compound & case & functional & breaking C-O bond distance at the TS [Å] & abs(ν$_{imag}$) at the TS, rigid slab [cm-1] & net Bader charge on the adsorbate in the activated complex [e] & ΔZPE‡ (forward) [eV] \\
\hline
HCOOH* → HCO* + OH* step on p-cymene-precovered Ru(0001) (0.6 cymene nm⁻²) & 1.59 nm² cell, cymene: p-cymene & rev-vdW-DF2 & 1.93 & 285 & -0.80 & -0.05 \\